DFT results

HgCdSnSe2S2 (C2, monoclinic) by GGA-PBE -> CBM effective mass 0.14 m_0
YScAlN3 (Imm2, orthorhombic) by GGA-PBE (remark: doubtful) -> CBM effective mass 0.30 m_0
InGa2B3N6 (P3m1, trigonal), external pressure of 4.5 GPa by GGA-PBE -> CBM effective mass 0.48 m_0
Hf5S7Se3 (P3m1, trigonal) by optB88-vdW (remark: doubtful: the gap is so narrow that the bands may be inverted) -> CBM effective mass 0.46 m_0